CuAl2 (copper dialuminide) (space group I4/mcm), La_Cu defect, rich limits from the elemental reference phases or the onset of spontaneous vacancy formation, neglecting secondary compound phases by RPBE on r2SCAN geometries (remark: not checked against measurements; the whole cell distorts, so it may depend on the cell's size) → solution energy (Cu-rich, La from bulk La) 2.61 eV, solution energy (Al-rich, La from bulk La) 2.16 eV
TaN (space group P-62m), Ru on Ta's site, the lowest of the inequivalent sites, rich limits set by the pure elements or spontaneous vacancies, ignoring other compounds by PBEsol on r2SCAN geometries (remark: not checked against measurements; may not be converged with the cell's size) → solution energy (Ta-rich, Ru from bulk Ru) 3.28 eV, solution energy (N-rich, Ru from bulk Ru) 0.60 eV
amorphous-phase GeS2, one HF molecule, at one cell's lowest site, centred 3.04 Å from the nearest atom of the undisturbed glass, closest contacts H to S 2.14 Å and H to Ge 3.05 Å by r2SCAN on r2SCAN+rVV10 geometries (remark: not checked against measurements; a learned potential made the glass) → solution energy (from the free gas, negative if bound) -0.33 eV
Hf atom inserted into amorphous Si3N4, net charge 0, mean of per-cell minimum-energy sites by r2SCAN meta-GGA (remark: not checked against measurements; a learned potential made the glass; the guest binds to a flaw of the glass in some cells) → solution energy (against bulk Hf) -0.70 eV, solution energy (against a free Hf atom) -7.06 eV
Sr_i in a-SiBCN:H (8% H), in charge state +2, E_F = (E_VBM + E_CBM)/2, averaged over the most favourable site per cell by HSE06 on r2SCAN geometries (remark: not checked against measurements; the glass is a bond-switching model; the guest binds to a flaw of the glass in some cells; the glass settled further in some cells) → solution energy (against a free Sr atom) -3.48 eV
W (tungsten) (space group Pm-3n), Os_W defect, lowest-energy inequivalent site by r2SCAN meta-GGA (remark: not checked against measurements) → solution energy (against bulk Os) -0.23 eV
TiC (titanium monocarbide) (space group Fm-3m), Ar_i defect, Ar replaces C and the displaced C goes off-lattice (lowest-energy site), 6 Ti/4 C neighbours, vs. Ar gas by r2SCAN meta-GGA (remark: not checked against measurements; the lowest interstitial has a host atom off its site, which may take a high barrier to reach) → solution energy (without zero-point energy) 9.39 eV, solution energy (with zero-point energy) 9.45 eV
TiSi2 (titanium disilicide) (space group Cmcm), Os_Ti defect, rich limits from the elemental reference phases or the onset of spontaneous vacancy formation, neglecting secondary compound phases by optB86b-vdW on r2SCAN geometries (remark: not checked against measurements) → solution energy (Ti-rich, Os from bulk Os) 2.78 eV, solution energy (Si-rich, Os from bulk Os) 1.08 eV
HfB2 (hafnium diboride) (space group P6/mmm), Co_Hf defect, rich limits from the elemental reference phases or the onset of spontaneous vacancy formation, neglecting secondary compound phases by optB86b-vdW on r2SCAN geometries (remark: not checked against measurements; may not be converged with the cell's size) → solution energy (Hf-rich, Co from bulk Co) 4.54 eV, solution energy (B-rich, Co from bulk Co) 1.42 eV
CoSi2 (space group Fm-3m), He trapped at a vacancy of Co, He next to 8 Si and 5 Co, including the vacancy's formation, He taken from He gas, removed Co referred to the pure element by r2SCAN+rVV10 on rescaled r2SCAN geometries (remark: not checked against measurements; a site further from the vacancy may bind it more) → solution energy (without zero-point energy) 4.15 eV, solution energy (with zero-point energy from r2SCAN) 4.28 eV
Ti2N (dititanium nitride) (space group P42/mnm), Ga_N defect by optB86b-vdW on r2SCAN geometries (remark: not checked against measurements) → solution energy (against bulk Ga and N2) 6.89 eV
amorphous SnO2, one H2O molecule, at one cell's lowest site, centred 1.72 Å from the nearest atom of the undisturbed glass, closest contact H to O 1.38 Å by r2SCAN+rVV10 (remark: not checked against measurements; a learned potential made the glass; bonds of the glass change; for the intact gas, which may also react with the glass) → solution energy (from the free gas, negative if bound) -0.74 eV, zero-point correction to the solution energy 0.10 eV
TiB2 (titanium diboride) (space group P6/mmm), In_B defect by optB86b-vdW on r2SCAN geometries (remark: not checked against measurements; may not be converged with the cell's size) → solution energy (against bulk In and bulk B) 8.57 eV
W2C (tungsten semicarbide) (space group P-31m), In_C defect, lowest-energy inequivalent site by PBEsol on r2SCAN geometries (remark: not checked against measurements) → solution energy (against bulk In and diamond) 7.57 eV
Al (space group Fm-3m), interstitial S, most stable site, S next to 4 Al, S taken from H2S with release of H2 by r2SCAN+rVV10 on rescaled r2SCAN geometries (remark: not checked against measurements) → solution energy (without zero-point energy) 2.15 eV, solution energy (with zero-point energy from r2SCAN) 2.08 eV